Calculated properties

With r2SCAN+rVV10, we obtain for the reaction O-H* + RuO4 → O-RuO3(OH)* at a full inhibitor layer of HCOOH (bound by HCOOH + OH* → CHO2* + H2O; 4.1 per nm²), less one molecule per cell, on a-SiO2 with an OH site density of 4.1 sites/nm² (A = 1.45 nm² per cell) (remark: not checked against measurements; one patch of a glass that a learned potential made; the slab has a lower form) an apparent activation energy relative to the separated reactants of 0.95 eV, an energy barrier with respect to the adsorbed state of 1.67 eV, a change in transition-state energy on inhibition, inhibited minus uninhibited, most favourable site on each surface of 0.31 eV and a reaction energy with the products still adsorbed, referenced to the separated reactants of 0.77 eV.